Crystal & Symmetry & System & Theory & Remark & Result \\
\hline
Sc$_{2}$ZrN$_{3}$ & P$\bar{3}$m1 & Zr-site Ti, 1 in every 4 substituted & DFT (PBEsol) & - & substitution energy E$_{sub}$ 0.35 eV \\
Mg2Zn4In3GaO12 & Pm & - & MACE-MPA-0+D3(BJ) (machine-learned potential) & - & ΔH$_{f}$ -1.84 eV per atom \\
rock-salt CrN & Fm-3m & (001) surface, 18.2 Å film & TM & not the ground state & magnetic moment per atom 1.35 μB per atom \\
pyrite-type lithium superoxide & - & (001) surface plane, t$_{film}$ = 9.6 Å & HISS & - & electron affinity 4.34 eV \\
Hf3ZrC2N2 & C2/m & (010) surface, 4.9 Å film & DFT (r2SCAN) & - & vacuum work function 3.33 eV \\
V$_{4}$Rh & C2/m & (001) surface plane, t$_{film}$ = 10.5 Å & hybrid DFT (HSE06) & - & vacuum work function 3.80 eV \\
Fr2ThI6 & P-3m1 & (10-10) surface, 14.5 Å film & DFT (r2SCAN) & - & calculated minimum direct band gap 3.518 eV \\
cubic perovskite strontium ferrate(IV) & - & Fe-site Al, 1 in every 8 substituted & DFT (r2SCAN) & - & density of states within about 0.4 eV of the Fermi energy 0.135 states/eV per atom; net μ$_{spin}$ per cell 26.62 Bohr magnetons; largest local spin magnetic moment μ$_{spin}$ 3.317 Bohr magnetons \\
ordered ZrIn$_{0.5}$Al$_{0.5}$ & I$\bar{4}$m2 & (100) surface plane, t$_{film}$ = 8.3 Å & DFT-LDA & doubtful: it includes the strain energy of another functional's geometry & surface energy 1.79 J/m2 \\
YC & C2/m & (010) surface, 7.0 Å film & DFT (r2SCAN) & - & mean nearest-neighbor separation 1.878 Å; film thickness (nucleus to nucleus) 5.358 Å; closest atom–atom distance 1.337 Å \\
B2 ruthenium monosilicide & - & Si-site Pt, 1 in every 16 substituted & DFT (PBEsol) & - & density of states within about 0.4 eV of the Fermi energy 0.262 states/eV per atom \\
AgTe$_{3}$I & Pmna & Te-site As (3-fold site), 1 in every 24 substituted & hybrid DFT (HSE06) & - & calculated width of the largest electronic gap close to E$_{F}$ 1.428 eV; calculated ε(lowest unoccupied) − ε(highest occupied) 0.000 eV \\
GeSi$_{2}$ & Pmna & Si-site Co (next to 4 Si), 1 in every 16 substituted & PET-OMat-S (machine-learned potential) & - & substitution energy E$_{sub}$ 1.77 eV \\
PdCoO$_{2}$ delafossite & - & Co-site W, doped with 14.3% tungsten & r²SCAN+rVV10 & - & density of states within about 0.4 eV of the Fermi energy 0.418 states/eV per atom \\
BaFe$_{2}$C$_{2}$ & I4/mmm & neutral Fe monovacancy, cell size N$_{atoms}$ = 25 & DFT (PBEsol) & - & density of states within about 0.4 eV of the Fermi energy 0.599 states/eV per atom \\
Hg$_{3}$S$_{2}$Se & Cc & (010) surface plane, t$_{film}$ = 6.3 Å & r²SCAN+D3(BJ)-ATM & - & calculated minimum direct band gap 1.073 eV \\
TiV2Mo & - & (110) film, about 9 Å thick, with Ta for the outermost Ti & HISS & - & calculated energy band gap 0.00 eV \\
W5Mo & C2/m & - & vdW-DF2 & - & density of states within about 0.2 eV of the Fermi energy 0.505 states/eV per atom \\
IrO$_{2}$ (iridium(IV) oxide) & P4$_{2}$/mnm & Ir-site Na, 1 in every 8 substituted & SevenNet-0 (machine-learned potential) & - & substitution energy E$_{sub}$ -0.66 eV \\
HfZrNb$_{2}$Sn$_{2}$ & I4mm & (100) surface plane, t$_{film}$ = 4.0 Å & BLYP & - & density of states within about 0.2 eV of the Fermi energy 1.372 states/eV per atom \\
MgSnSi$_{2}$O$_{6}$ & R3 & - & DFT-LDA & - & calculated minimum direct band gap 3.212 eV \\
Ti3Pt3Ge2Si & Imm2 & neutral Pt-on-Ge antisite, 36-atom cell, from the pure elements & DFT (r2SCAN) & - & E$_{form}$ 2.28 eV \\
K$_{2}$SCl$_{6}$ & C2/m & (110) surface plane, t$_{film}$ = 11.1 Å & PBEsol+D3 & doubtful: it includes the strain energy of another functional's geometry & surface energy 0.27 J/m2 \\
Pb3Zn2S5 & Cm & neutral Pb vacancy (site 3 of 3), 30-atom cell, from the pure elements & DFT (r2SCAN) & - & E$_{form}$ 2.65 eV \\